Computed values

Compound	System	Functional	Remark	Core-level C 1s binding energy (from the vacuum level of the adsorbate-free surface, calibrated to one measured line) [eV]
hydroxylated monoclinic HfO2(-111), with 2.3 terminal OH and 2.3 bridging OH per nm²	C atom (bonded to 2 C and 2 Co) of intact adsorbed dicobalt hexacarbonyl tert-butylacetylene, coverage 0.76 per nm²	HSE06 ΔSCF on r2SCAN+rVV10 geometries	its lab check passed, but had no case like this; less sure, as electrons probably drifted into a level that the hole pulls down	290.15
hydroxylated α-Al$_{2}$O$_{3}$(0001) slab carrying 15.3 bridging OH groups per square nanometer of surface	C atom (in a molecule with no bond to the surface; bonded to H and 2 N; C-N 1.33 to 1.35 Å) of intact adsorbed 1,2,4-triazole, coverage = 0.73/nm2	HSE06 ΔSCF on r2SCAN+rVV10 geometries	-	290.93